Pb(IO3)2 [P21/c]
functional: r2SCAN
average Bader volume per Pb atom: 21.5 Å3
average Bader volume per I atom: 16.8 Å3
average Bader volume per O atom: 15.4 Å3